Computed values

According to PET-MAD scaled to r²SCAN, in a cluster expansion on structures that the potential relaxed and DFT didn't, Al2CaGe2 (P-3m1, No. 164) (pair: Al Ge) (remark: or higher) has an order–disorder Tc (MLIP cluster expansion, rescaled to DFT) of 4000 K and a T for full site disorder (MLIP-based CE, DFT-scaled) of 4000 K.
At the PET-OMATPES scaled to r²SCAN, in a cluster expansion on structures that the potential relaxed and DFT didn't level, GdHfRh2 (P4/mmm, No. 123) (pair: Gd Hf) shows an order–disorder Tc (MLIP cluster expansion, rescaled to DFT) of 1030 K, a T for full site disorder (MLIP-based CE, DFT-scaled) of 1040 K and an E_ord (MLIP-CE, scaled to DFT) of 40 meV atom⁻¹.